Relaxed structures from a DFT study of Fe on Si's site at the Si core of the basal 90° Shockley partial in SiC (P63mc)

They can include metastable forms and reference structures, such as a clean host or a free molecule. Learned potentials proposed many of the starting structures, and made any amorphous part.

The defect in the dipole's cell (C448FeSi447, charge +1, net moment 3 μB), relaxed in r2SCAN:
896
Lattice="19.5527 -20.1928 -1.5565 17.7566 20.1928 1.5522 0 0 12.3107" pbc="T T T"
Si 8.974 -2.386 -0.185
C 8.889 -5.503 -0.064
C 17.575 -17.966 -0.011
Si 19.37 -17.341 -0.006
C 19.452 -15.449 -0.009
Si 15.939 -14.793 -0.008
Si 21.243 -14.824 -0.01
C 15.969 -12.905 -0.01
C 21.282 -12.921 -0.013
Si 14.206 -12.272 -0.011
Si 19.512 -12.287 -0.011
Si 24.852 -12.312 -0.02
C 14.204 -10.401 -0.013
C 19.52 -10.396 -0.012
C 24.865 -10.399 -0.014
Si 12.429 -9.788 -0.015
Si 17.742 -9.765 -0.011
Si 23.084 -9.757 -0.012
Si 28.433 -9.765 -0.016
C 12.412 -7.915 -0.02
C 17.721 -7.873 -0.011
C 23.077 -7.845 -0.01
C 28.442 -7.834 -0.009
Si 8.883 -7.351 -0.036
Si 14.171 -7.281 -0.013
Si 19.49 -7.241 -0.01
Si 24.859 -7.201 -0.009
Si 30.235 -7.214 -0.014
C 14.131 -5.405 -0.01
C 19.438 -5.351 -0.009
C 24.833 -5.286 -0.005
C 30.262 -5.296 -0.015
Si 10.644 -4.886 -0.02
Si 5.408 -4.812 -0.021
Si 15.875 -4.748 -0.008
Si 21.202 -4.707 -0.011
Si 32.083 -4.697 -0.007
Si 26.623 -4.625 0.028
C 10.653 -3.055 -0.01
C 5.489 -2.926 -0.018
C 15.775 -2.857 -0.001
C 21.09 -2.811 -0.015
C 32.165 -2.788 -0.008
Si 13.989 -2.254 0.002
Si 3.789 -2.238 0.012
Si 19.268 -2.199 -0.008
Si 24.659 -2.117 0.006
Si 30.381 -2.132 -0.012
C 13.787 -0.366 0.026
C 19.063 -0.313 -0.007
C 36.003 -0.304 -0.002
C 26.581 -2.681 0.085
C 4.052 -0.346 0.073
Si 5.931 0.243 0.124
Si 11.992 0.229 0.07
Si 27.192 0.551 0.443
Si 9.406 0.204 1.202
C 8.071 -3.027 1.362
Si 25.082 0.54 1.42
C 8.968 2.095 1.413
C 20.228 -17.98 1.536
C 22.118 -15.466 1.53
C 16.805 -15.432 1.529
Si 23.919 -14.852 1.522
Si 18.585 -14.807 1.529
C 13.325 -12.88 1.529
C 18.622 -12.912 1.528
C 23.952 -12.94 1.521
Si 16.857 -12.279 1.527
Si 22.178 -12.296 1.526
C 11.549 -10.408 1.525
C 16.859 -10.397 1.527
C 22.19 -10.395 1.527
C 27.539 -10.41 1.523
Si 9.772 -9.804 1.522
Si 15.084 -9.774 1.526
Si 20.408 -9.762 1.528
Si 25.76 -9.757 1.525
C 9.765 -7.941 1.51
C 15.063 -7.892 1.525
C 20.392 -7.862 1.529
C 25.762 -7.833 1.529
Si 11.53 -7.323 1.525
Si 16.824 -7.256 1.528
Si 22.168 -7.226 1.529
Si 27.549 -7.194 1.534
C 6.256 -5.455 1.516
C 11.509 -5.463 1.528
C 16.774 -5.371 1.53
C 22.121 -5.33 1.529
C 27.558 -5.27 1.546
Si 8.029 -4.876 1.457
Si 13.242 -4.786 1.529
Si 18.528 -4.726 1.53
Si 23.894 -4.677 1.53
Si 29.385 -4.665 1.537
C 2.886 -2.871 1.542
C 13.169 -2.896 1.541
C 18.416 -2.833 1.532
C 23.784 -2.78 1.526
C 29.457 -2.764 1.542
Si 6.372 -2.358 1.526
Si 11.396 -2.31 1.525
Si 16.612 -2.216 1.539
Si 21.943 -2.176 1.526
Si 33.119 -2.179 1.536
C 21.71 -0.292 1.516
C 33.356 -0.284 1.513
Si 19.902 0.329 1.532
Si 35.163 0.337 1.531
C 14.385 2.178 1.549
C 19.729 2.22 1.537
Si 5.181 2.796 1.545
Si 10.753 2.757 1.515
Si 16.156 2.821 1.544
Si 21.47 2.866 1.535
C 5.247 4.697 1.536
C 10.688 4.659 1.53
C 16.069 4.712 1.541
C 21.398 4.749 1.54
C 31.92 4.78 1.546
Si 7.056 5.306 1.509
Si 12.47 5.314 1.539
Si 17.838 5.355 1.54
Si 23.145 5.408 1.546
Si 28.424 5.465 1.55
C 7.077 7.229 1.527
C 12.444 7.226 1.54
C 17.799 7.25 1.541
C 23.119 7.285 1.543
C 28.426 7.326 1.542
Si 10.655 7.852 1.538
Si 16.013 7.869 1.542
Si 21.341 7.889 1.542
Si 26.65 7.92 1.545
C 10.658 9.771 1.542
C 16.007 9.764 1.544
C 21.328 9.766 1.541
C 26.643 9.778 1.536
Si 14.229 10.4 1.544
Si 19.557 10.397 1.543
Si 24.866 10.386 1.538
C 14.25 12.309 1.547
C 19.571 12.287 1.545
C 24.866 12.252 1.534
Si 16.04 12.928 1.547
Si 21.347 12.9 1.542
C 21.388 14.781 1.543
Si 27.666 -2.098 1.613
C 11.156 -0.421 1.592
C 1.34 -0.317 1.554
C 16.397 -0.331 1.556
Si 3.15 0.302 1.57
Si 14.573 0.285 1.581
Si 29.935 0.396 1.556
C 3.35 2.194 1.552
C 30.085 2.287 1.565
C 24.908 2.391 1.551
Si 31.859 2.898 1.553
Si 26.654 3.006 1.606
C 26.663 4.855 1.572
C 16.094 14.824 1.551
Si 17.891 15.449 1.551
C 18.001 17.346 1.557
Si 16.254 17.993 1.556
C 6.743 -0.522 1.759
C 28.178 -0.246 1.768
C 8.276 -0.526 2.472
Si 8.808 -2.357 2.905
Si 8.882 -7.338 3.044
C 8.878 -5.478 3.019
Si 10.618 -4.83 3.049
Si 24.679 -2.122 3.04
C 24.394 -0.239 2.995
C 30.824 -0.249 3.038
Si 22.548 0.361 3.044
Si 7.941 2.718 2.972
C 7.953 4.641 3.026
C 17.573 -17.964 3.07
Si 19.367 -17.34 3.072
C 19.451 -15.448 3.069
Si 15.951 -14.778 3.068
Si 21.241 -14.822 3.067
C 15.976 -12.896 3.068
C 21.281 -12.92 3.065
Si 14.209 -12.273 3.068
Si 19.511 -12.287 3.067
Si 24.854 -12.313 3.058
C 14.206 -10.402 3.066
C 19.52 -10.396 3.067
C 24.866 -10.4 3.064
Si 12.432 -9.792 3.064
Si 17.742 -9.766 3.067
Si 23.084 -9.758 3.066
Si 28.433 -9.764 3.064
C 12.418 -7.925 3.059
C 17.72 -7.874 3.067
C 23.076 -7.846 3.067
C 28.442 -7.833 3.074
Si 14.173 -7.282 3.062
Si 19.489 -7.242 3.068
Si 24.858 -7.203 3.067
Si 30.235 -7.21 3.077
C 14.134 -5.406 3.063
C 19.436 -5.352 3.069
C 24.831 -5.29 3.067
C 30.262 -5.291 3.088
Si 5.408 -4.817 3.065
Si 15.875 -4.746 3.069
Si 21.2 -4.708 3.067
Si 32.088 -4.701 3.078
Si 26.62 -4.627 3.073
C 5.494 -2.939 3.073
C 10.575 -2.936 3.056
C 15.773 -2.853 3.076
C 21.085 -2.814 3.066
C 32.182 -2.803 3.085
C 26.57 -2.693 3.072
Si 3.783 -2.248 3.082
Si 13.981 -2.247 3.084
Si 19.266 -2.199 3.071
Si 30.414 -2.115 3.08
C 13.703 -0.366 3.139
C 3.969 -0.35 3.113
C 19.057 -0.314 3.068
C 35.997 -0.302 3.082
Si 5.764 0.24 3.148
Si 0.502 0.321 3.097
Si 17.252 0.311 3.083
Si 32.567 0.362 3.067
C 6.066 2.131 3.068
C 11.664 2.12 3.086
C 17.074 2.204 3.08
C 22.352 2.247 3.078
C 32.712 2.255 3.082
C 27.528 2.381 3.141
Si 2.486 2.831 3.094
Si 13.455 2.782 3.089
Si 18.827 2.843 3.076
Si 24.063 2.936 3.096
Si 34.487 2.873 3.081
Si 29.278 3.006 3.095
C 13.378 4.68 3.08
C 18.743 4.73 3.078
C 24.029 4.805 3.097
C 29.3 4.855 3.082
Si 9.759 5.278 3.065
Si 15.158 5.334 3.081
Si 20.5 5.375 3.079
Si 31.071 5.442 3.084
Si 25.777 5.457 3.101
C 9.758 7.207 3.075
C 15.123 7.238 3.081
C 20.464 7.263 3.08
C 25.768 7.318 3.087
Si 7.978 7.861 3.069
Si 13.333 7.859 3.081
Si 18.683 7.878 3.08
Si 23.991 7.909 3.083
Si 29.311 7.925 3.081
C 13.332 9.766 3.083
C 18.672 9.765 3.081
C 23.982 9.773 3.078
Si 11.553 10.415 3.082
Si 16.898 10.398 3.082
Si 22.21 10.393 3.08
C 11.569 12.34 3.087
C 16.918 12.297 3.085
C 22.216 12.272 3.08
Si 13.367 12.947 3.086
Si 18.699 12.918 3.085
Si 23.99 12.87 3.073
C 13.411 14.849 3.089
C 18.752 14.808 3.088
Si 20.538 15.428 3.085
Si 15.223 15.464 3.09
C 15.327 17.365 3.093
Si 18.91 17.979 3.097
Si 11.822 0.22 3.187
Si 27.878 0.572 3.446
Si 8.339 0.214 4.293
C 8.057 -3.006 4.496
Si 29.972 0.546 4.49
C 8.795 2.081 4.503
C 20.225 -17.978 4.612
Si 22.035 -17.359 4.613
C 22.116 -15.464 4.605
C 16.803 -15.434 4.608
Si 23.918 -14.85 4.598
Si 18.584 -14.808 4.609
C 13.322 -12.887 4.607
C 18.622 -12.913 4.607
C 23.952 -12.939 4.597
Si 16.857 -12.279 4.607
Si 22.177 -12.296 4.603
C 11.549 -10.409 4.603
C 16.859 -10.397 4.607
C 22.19 -10.395 4.604
C 27.538 -10.411 4.6
Si 9.773 -9.805 4.597
Si 15.084 -9.773 4.605
Si 20.409 -9.761 4.606
Si 25.76 -9.757 4.603
C 9.766 -7.943 4.583
C 15.062 -7.89 4.604
C 20.393 -7.86 4.606
C 25.76 -7.831 4.607
Si 11.528 -7.321 4.589
Si 16.824 -7.255 4.606
Si 22.169 -7.224 4.606
Si 27.543 -7.184 4.612
C 6.257 -5.461 4.597
C 11.508 -5.457 4.581
C 16.773 -5.37 4.608
C 22.126 -5.325 4.607
C 27.533 -5.246 4.623
Si 8.02 -4.867 4.556
Si 13.249 -4.797 4.603
Si 18.527 -4.726 4.608
Si 23.902 -4.672 4.604
Si 29.337 -4.608 4.611
C 2.888 -2.865 4.623
C 13.183 -2.917 4.612
C 18.416 -2.833 4.611
C 23.809 -2.767 4.595
C 29.333 -2.627 4.61
Si 11.416 -2.364 4.625
Si 6.376 -2.298 4.609
Si 16.614 -2.217 4.615
Si 21.95 -2.174 4.6
Si 33.128 -2.177 4.615
C 1.352 -0.317 4.647
C 16.412 -0.331 4.622
C 21.7 -0.293 4.58
C 33.361 -0.283 4.619
Si 14.599 0.287 4.639
Si 19.895 0.328 4.601
Si 35.159 0.338 4.625
Si 25.101 0.391 4.581
C 3.364 2.188 4.637
C 14.401 2.18 4.622
C 19.722 2.22 4.615
C 24.956 2.288 4.623
C 30.145 2.395 4.621
Si 10.684 2.684 4.598
Si 5.201 2.782 4.629
Si 16.164 2.824 4.619
Si 21.461 2.867 4.614
Si 31.896 2.942 4.62
C 10.655 4.619 4.61
C 5.254 4.687 4.616
C 16.074 4.713 4.618
C 21.393 4.751 4.618
C 26.659 4.844 4.639
C 31.941 4.811 4.62
Si 7.063 5.293 4.588
Si 12.453 5.294 4.616
Si 17.841 5.356 4.618
Si 23.137 5.42 4.624
Si 28.424 5.457 4.628
C 7.079 7.221 4.604
C 12.436 7.215 4.618
C 17.8 7.251 4.619
C 23.114 7.292 4.622
C 28.425 7.321 4.622
Si 10.652 7.852 4.615
Si 16.014 7.87 4.619
Si 21.338 7.892 4.62
Si 26.65 7.922 4.623
C 10.657 9.771 4.619
C 16.007 9.765 4.621
C 21.327 9.768 4.619
C 26.643 9.778 4.614
Si 14.23 10.402 4.621
Si 19.556 10.397 4.621
Si 24.867 10.388 4.616
C 14.251 12.311 4.625
C 19.57 12.287 4.623
C 24.867 12.257 4.611
Si 16.04 12.929 4.625
Si 21.345 12.899 4.62
C 16.094 14.824 4.628
C 21.387 14.78 4.622
Si 17.892 15.45 4.628
C 18.002 17.349 4.635
Si 16.253 17.993 4.635
Si 27.376 -2.07 4.662
C 6.593 -0.403 4.689
Si 3.176 0.298 4.67
Si 26.662 2.989 4.654
C 11.026 -0.534 4.836
C 26.866 -0.237 4.75
C 9.483 -0.554 5.512
Si 8.974 -2.386 5.97
C 17.569 -17.965 6.149
C 19.45 -15.45 6.148
Si 15.939 -14.792 6.145
Si 21.242 -14.824 6.146
C 15.969 -12.904 6.145
C 21.282 -12.922 6.143
Si 14.206 -12.273 6.144
Si 19.511 -12.288 6.145
Si 24.852 -12.312 6.136
C 14.204 -10.402 6.143
C 19.52 -10.396 6.145
C 24.865 -10.399 6.141
Si 12.429 -9.788 6.141
Si 17.742 -9.765 6.145
Si 23.083 -9.757 6.143
Si 28.433 -9.764 6.14
C 12.412 -7.916 6.136
C 17.721 -7.873 6.145
C 23.075 -7.846 6.145
C 28.441 -7.832 6.146
Si 8.883 -7.351 6.12
Si 14.171 -7.281 6.143
Si 19.49 -7.241 6.145
Si 24.856 -7.202 6.146
Si 30.233 -7.208 6.14
C 8.889 -5.503 6.092
C 14.131 -5.405 6.146
C 19.438 -5.35 6.147
C 30.257 -5.285 6.138
Si 10.645 -4.886 6.136
Si 5.408 -4.812 6.135
Si 15.875 -4.748 6.148
Si 21.202 -4.707 6.145
Si 32.08 -4.691 6.146
C 10.653 -3.055 6.146
C 5.489 -2.925 6.137
C 21.091 -2.81 6.143
C 32.157 -2.784 6.143
Si 19.268 -2.198 6.149
Si 30.373 -2.105 6.131
C 24.248 -0.261 6.102
C 30.649 -0.213 6.093
Si 22.494 0.353 6.13
Si 32.496 0.375 6.132
C 11.69 2.121 6.141
C 22.349 2.246 6.149
Si 7.953 2.722 6.091
Si 24.065 2.935 6.145
C 7.957 4.644 6.126
Si 9.759 5.281 6.144
Si 7.977 7.861 6.147
Si 19.366 -17.342 6.151
C 24.827 -5.288 6.15
Si 26.614 -4.627 6.18
C 15.776 -2.857 6.154
C 26.554 -2.691 6.232
Si 13.99 -2.254 6.157
Si 3.789 -2.238 6.168
Si 24.64 -2.122 6.161
C 13.788 -0.366 6.182
C 4.052 -0.345 6.229
C 19.063 -0.312 6.153
C 35.997 -0.303 6.163
Si 11.992 0.229 6.226
Si 0.493 0.323 6.175
Si 17.245 0.311 6.165
C 6.097 2.14 6.185
C 17.071 2.203 6.162
C 32.699 2.258 6.158
C 27.516 2.368 6.194
Si 13.467 2.794 6.152
Si 18.826 2.841 6.158
Si 34.483 2.87 6.161
Si 29.271 2.963 6.162
C 13.383 4.688 6.155
C 18.742 4.728 6.158
C 24.028 4.802 6.155
C 29.293 4.827 6.165
Si 15.161 5.338 6.156
Si 20.5 5.374 6.158
Si 31.065 5.432 6.158
Si 25.777 5.453 6.17
C 9.758 7.21 6.152
C 15.124 7.24 6.157
C 20.464 7.262 6.159
C 25.768 7.315 6.163
Si 13.334 7.858 6.156
Si 18.683 7.878 6.159
Si 23.992 7.908 6.16
Si 29.311 7.924 6.159
C 13.333 9.765 6.159
C 18.672 9.765 6.16
C 23.983 9.772 6.156
Si 11.555 10.412 6.159
Si 16.898 10.398 6.161
Si 22.21 10.392 6.157
C 11.574 12.332 6.165
C 16.918 12.298 6.163
C 22.216 12.271 6.158
Si 13.369 12.946 6.166
Si 18.699 12.919 6.163
Si 23.99 12.867 6.152
C 13.416 14.847 6.171
C 18.752 14.809 6.166
Si 20.538 15.43 6.164
Si 15.225 15.464 6.169
C 15.332 17.363 6.174
Si 18.911 17.98 6.178
Si 5.931 0.243 6.279
Si 27.176 0.556 6.426
Si 9.406 0.204 7.357
C 8.071 -3.027 7.517
Si 8.029 -4.876 7.612
Si 25.091 0.532 7.56
C 8.968 2.095 7.568
C 20.226 -17.981 7.692
C 22.117 -15.467 7.686
C 16.799 -15.434 7.685
Si 23.919 -14.852 7.678
Si 18.582 -14.808 7.685
C 13.323 -12.887 7.684
C 18.62 -12.913 7.683
C 23.952 -12.94 7.677
Si 16.855 -12.282 7.683
Si 22.178 -12.296 7.681
C 11.549 -10.41 7.681
C 16.859 -10.399 7.683
C 22.19 -10.395 7.682
C 27.539 -10.41 7.678
Si 9.772 -9.805 7.677
Si 15.084 -9.775 7.682
Si 20.408 -9.762 7.683
Si 25.76 -9.757 7.68
C 9.765 -7.942 7.665
C 15.063 -7.893 7.681
C 20.392 -7.862 7.684
C 25.762 -7.832 7.684
Si 11.53 -7.323 7.68
Si 16.824 -7.256 7.684
Si 22.167 -7.227 7.684
Si 27.547 -7.192 7.689
C 6.256 -5.455 7.671
C 11.509 -5.463 7.684
C 16.774 -5.371 7.686
C 22.121 -5.33 7.686
C 27.554 -5.266 7.7
Si 13.242 -4.786 7.684
Si 18.528 -4.726 7.686
Si 23.893 -4.677 7.688
Si 29.378 -4.658 7.689
C 2.886 -2.87 7.698
C 13.169 -2.896 7.696
C 18.416 -2.833 7.688
C 23.784 -2.779 7.692
C 29.442 -2.748 7.691
Si 6.372 -2.358 7.682
Si 11.396 -2.31 7.681
Si 16.612 -2.217 7.695
Si 21.942 -2.176 7.688
Si 33.107 -2.177 7.688
Si 27.637 -2.103 7.731
C 11.156 -0.421 7.747
C 1.34 -0.317 7.711
C 16.397 -0.331 7.713
C 21.708 -0.292 7.688
C 33.323 -0.28 7.681
C 28.153 -0.246 7.726
Si 3.15 0.302 7.726
Si 14.573 0.285 7.737
Si 19.9 0.329 7.696
Si 35.147 0.338 7.694
Si 29.906 0.424 7.67
C 3.35 2.194 7.709
C 14.384 2.178 7.704
C 19.73 2.22 7.696
C 30.087 2.298 7.699
C 24.922 2.378 7.697
Si 5.181 2.796 7.701
Si 10.753 2.756 7.67
Si 16.155 2.821 7.7
Si 21.471 2.867 7.693
Si 31.861 2.902 7.695
Si 26.661 3.007 7.718
C 5.247 4.697 7.692
C 10.688 4.659 7.686
C 16.069 4.712 7.697
C 21.398 4.749 7.698
C 31.92 4.782 7.698
C 26.664 4.855 7.715
Si 7.056 5.306 7.664
Si 12.47 5.315 7.694
Si 17.838 5.355 7.696
Si 23.146 5.406 7.702
Si 28.426 5.461 7.7
C 7.076 7.229 7.682
C 12.444 7.226 7.696
C 17.799 7.25 7.697
C 23.119 7.283 7.7
C 28.426 7.322 7.698
Si 10.654 7.852 7.693
Si 16.013 7.869 7.697
Si 21.341 7.889 7.698
Si 26.651 7.919 7.701
C 10.657 9.771 7.697
C 16.007 9.765 7.699
C 21.329 9.766 7.697
C 26.644 9.777 7.692
Si 14.229 10.401 7.7
Si 19.557 10.396 7.698
Si 24.867 10.385 7.694
C 14.251 12.309 7.704
C 19.571 12.287 7.7
C 24.866 12.252 7.69
Si 16.04 12.929 7.703
Si 21.347 12.9 7.697
C 16.094 14.824 7.707
C 21.388 14.781 7.699
Si 17.891 15.45 7.707
C 18 17.347 7.714
Si 16.252 17.993 7.713
C 6.744 -0.522 7.914
C 8.277 -0.526 8.627
Si 8.808 -2.357 9.061
Si 7.942 2.718 9.127
C 17.566 -17.965 9.225
Si 19.364 -17.341 9.227
C 19.448 -15.449 9.224
Si 15.944 -14.786 9.225
Si 21.24 -14.823 9.223
C 15.971 -12.902 9.223
C 21.28 -12.921 9.22
Si 14.206 -12.276 9.224
Si 19.51 -12.288 9.222
Si 24.854 -12.313 9.213
C 14.206 -10.405 9.221
C 19.519 -10.396 9.222
C 24.866 -10.4 9.219
Si 12.432 -9.793 9.219
Si 17.741 -9.767 9.222
Si 23.085 -9.757 9.221
Si 28.432 -9.764 9.219
C 12.418 -7.926 9.214
C 17.72 -7.874 9.223
C 23.078 -7.844 9.223
C 28.441 -7.832 9.228
Si 8.882 -7.338 9.2
Si 14.173 -7.282 9.218
Si 19.489 -7.242 9.223
Si 24.86 -7.201 9.223
Si 30.234 -7.212 9.23
C 8.878 -5.479 9.175
C 14.134 -5.406 9.219
C 19.436 -5.352 9.225
C 24.836 -5.286 9.224
C 30.26 -5.291 9.238
Si 5.409 -4.817 9.22
Si 10.618 -4.83 9.204
Si 15.874 -4.746 9.225
Si 21.2 -4.709 9.224
Si 32.084 -4.699 9.231
Si 26.625 -4.622 9.231
C 5.495 -2.94 9.229
C 10.575 -2.936 9.211
C 15.772 -2.853 9.232
C 21.085 -2.816 9.225
C 32.168 -2.795 9.238
C 26.587 -2.672 9.238
Si 3.784 -2.248 9.237
Si 13.98 -2.247 9.24
Si 19.266 -2.2 9.228
Si 24.691 -2.122 9.203
Si 30.393 -2.131 9.237
C 19.055 -0.315 9.227
C 35.992 -0.302 9.237
C 24.447 -0.236 9.163
C 30.715 -0.24 9.214
Si 17.251 0.311 9.24
Si 22.568 0.362 9.207
Si 32.529 0.371 9.231
C 6.067 2.131 9.223
C 11.663 2.12 9.241
C 17.074 2.204 9.236
C 22.365 2.247 9.232
C 32.69 2.256 9.24
Si 13.454 2.782 9.244
Si 18.828 2.844 9.232
Si 24.078 2.932 9.25
Si 34.478 2.871 9.238
Si 29.278 2.982 9.232
C 7.954 4.641 9.181
C 13.378 4.681 9.235
C 18.743 4.73 9.234
C 29.297 4.838 9.237
Si 9.759 5.278 9.22
Si 15.157 5.335 9.236
Si 20.501 5.375 9.235
Si 31.068 5.434 9.236
C 9.758 7.207 9.23
C 15.122 7.238 9.236
C 20.464 7.262 9.236
C 25.771 7.309 9.243
Si 7.977 7.861 9.225
Si 13.333 7.859 9.237
Si 18.683 7.878 9.236
Si 23.994 7.905 9.238
Si 29.31 7.921 9.237
C 13.332 9.767 9.238
C 18.672 9.765 9.237
C 23.984 9.77 9.233
Si 11.553 10.416 9.236
Si 16.898 10.399 9.238
Si 22.211 10.391 9.235
C 11.568 12.342 9.24
C 16.918 12.298 9.241
C 22.217 12.271 9.235
Si 13.366 12.949 9.241
Si 18.699 12.918 9.24
Si 23.99 12.87 9.228
C 18.752 14.808 9.243
C 13.408 14.853 9.243
Si 20.538 15.428 9.241
Si 15.22 15.467 9.245
C 15.319 17.368 9.249
C 13.702 -0.366 9.294
C 3.97 -0.35 9.267
Si 5.765 0.24 9.303
Si 11.822 0.22 9.342
Si 0.5 0.321 9.253
C 27.528 2.399 9.259
Si 2.486 2.83 9.25
C 24.035 4.8 9.25
Si 25.784 5.445 9.256
Si 18.909 17.979 9.253
Fe 27.768 0.506 9.47
Si 8.339 0.213 10.449
C 9.766 -7.944 10.738
Si 11.528 -7.321 10.744
C 11.508 -5.457 10.737
Si 8.021 -4.867 10.711
C 8.057 -3.006 10.651
C 21.711 -0.294 10.734
Si 25.184 0.414 10.743
Si 29.973 0.534 10.716
C 8.796 2.081 10.658
Si 7.063 5.293 10.743
C 20.226 -17.979 10.764
Si 22.036 -17.359 10.767
C 22.116 -15.465 10.76
C 16.799 -15.436 10.764
Si 23.918 -14.85 10.753
Si 18.582 -14.809 10.764
C 13.321 -12.89 10.763
C 18.62 -12.914 10.762
C 23.952 -12.939 10.752
Si 16.855 -12.281 10.763
Si 22.178 -12.296 10.758
C 11.549 -10.41 10.757
C 16.859 -10.399 10.761
C 22.191 -10.394 10.76
C 27.538 -10.411 10.755
Si 9.773 -9.806 10.752
Si 15.084 -9.773 10.76
Si 20.409 -9.761 10.761
Si 25.76 -9.757 10.758
C 15.062 -7.891 10.759
C 20.394 -7.86 10.761
C 25.761 -7.831 10.762
Si 16.824 -7.256 10.761
Si 22.171 -7.224 10.762
Si 27.544 -7.186 10.767
C 6.257 -5.462 10.752
C 16.773 -5.371 10.763
C 22.128 -5.325 10.762
C 27.537 -5.247 10.779
Si 13.248 -4.797 10.758
Si 18.527 -4.727 10.764
Si 23.905 -4.67 10.761
Si 29.344 -4.625 10.77
C 2.888 -2.865 10.778
C 13.183 -2.917 10.767
C 18.414 -2.834 10.766
C 23.818 -2.766 10.753
C 29.351 -2.657 10.773
Si 11.415 -2.364 10.781
Si 6.376 -2.299 10.764
Si 16.612 -2.217 10.771
Si 21.955 -2.175 10.756
Si 33.122 -2.179 10.77
Si 27.439 -2.078 10.831
C 6.593 -0.402 10.844
C 1.355 -0.317 10.799
C 16.409 -0.331 10.777
C 33.342 -0.283 10.769
Si 3.178 0.298 10.824
Si 14.597 0.287 10.795
Si 19.9 0.328 10.756
Si 35.153 0.337 10.776
C 3.365 2.188 10.792
C 14.4 2.18 10.777
C 19.727 2.22 10.769
C 24.968 2.292 10.783
C 30.099 2.363 10.788
Si 10.684 2.684 10.754
Si 5.201 2.781 10.784
Si 16.163 2.824 10.774
Si 21.467 2.867 10.768
Si 31.879 2.928 10.782
Si 26.678 2.957 10.832
C 10.655 4.619 10.765
C 5.254 4.687 10.771
C 16.073 4.714 10.773
C 21.396 4.751 10.773
C 26.67 4.823 10.795
C 31.925 4.796 10.778
Si 12.453 5.294 10.771
Si 17.841 5.357 10.773
Si 23.141 5.418 10.777
Si 28.427 5.447 10.786
C 7.079 7.221 10.76
C 12.436 7.215 10.773
C 17.8 7.251 10.774
C 23.116 7.29 10.776
C 28.427 7.313 10.777
Si 10.652 7.852 10.77
Si 16.014 7.87 10.774
Si 21.339 7.891 10.775
Si 26.652 7.916 10.778
C 10.657 9.772 10.774
C 16.007 9.765 10.776
C 21.328 9.767 10.774
C 26.644 9.774 10.769
Si 14.23 10.403 10.776
Si 19.557 10.397 10.776
Si 24.868 10.386 10.771
C 14.25 12.312 10.779
C 19.571 12.287 10.778
C 24.867 12.255 10.766
Si 16.04 12.93 10.779
Si 21.346 12.898 10.775
C 16.093 14.826 10.782
C 21.388 14.779 10.777
Si 17.891 15.451 10.783
C 17.999 17.35 10.79
Si 16.249 17.994 10.789
C 11.026 -0.534 10.991
C 27.045 -0.213 11.047
C 9.483 -0.554 11.668
C 24.289 -0.254 12.243
Si 7.953 2.722 12.246
C 30.635 -0.232 12.264
Si 0.496 0.322 12.325
Si 17.245 0.311 12.319
Si 22.517 0.354 12.273
Si 32.508 0.372 12.296
C 6.098 2.14 12.34
C 11.69 2.121 12.297
C 17.072 2.203 12.315
C 22.355 2.246 12.301
C 32.69 2.254 12.316
Si 13.466 2.794 12.307
Si 18.827 2.841 12.311
Si 24.068 2.939 12.308
Si 34.48 2.869 12.318
C 7.957 4.644 12.281
C 13.383 4.688 12.31
C 18.743 4.729 12.312
C 24.031 4.804 12.309
C 29.292 4.82 12.327
Si 9.759 5.281 12.3
Si 15.161 5.338 12.311
Si 20.501 5.374 12.312
Si 25.783 5.443 12.331
Si 31.061 5.428 12.321
C 9.758 7.21 12.307
C 15.124 7.24 12.312
C 20.464 7.262 12.313
C 25.771 7.308 12.317
Si 7.977 7.86 12.302
Si 13.334 7.858 12.311
Si 18.683 7.878 12.314
Si 23.994 7.905 12.314
Si 29.31 7.923 12.314
C 13.334 9.764 12.313
C 18.672 9.765 12.315
C 23.984 9.77 12.311
Si 11.555 10.411 12.314
Si 16.898 10.399 12.315
Si 22.211 10.391 12.313
C 11.574 12.331 12.318
C 16.918 12.298 12.318
C 22.217 12.27 12.313
Si 13.369 12.946 12.32
Si 18.699 12.918 12.317
Si 23.991 12.867 12.307
C 13.415 14.849 12.323
C 18.752 14.809 12.32
Si 20.539 15.43 12.319
Si 15.224 15.464 12.323
C 15.328 17.365 12.328
Si 18.911 17.98 12.332
C 27.509 2.362 12.399
Si 29.255 2.956 12.353
